Computed values

formula; space group; case; functional; remark; result; measured
KZn4BiO3; P-6m2, #187; -; MACE-MPA-0 (machine-learned potential); without LO-TO splitting; highest zone-center phonon 539 cm⁻¹; -
In2Os2O7; Fd-3m, #227; -; DFT-PBEsol; doubtful; volume 11.7 Å³ per atom; -
TaRuRhCo; Pmmm, #47; -; DFT (LDA); doubtful: it includes the strain energy of another functional's geometry; formation energy -0.32 eV per atom; -
trilithium bismuthide; P6_3/mmc, #194; -1.6% axial strain in the [0001] direction; PBE0; -; calculated band gap 1.54 eV; unstrained Li3Bi (Fm-3m): band gap = 0.7 eV (thermal gap)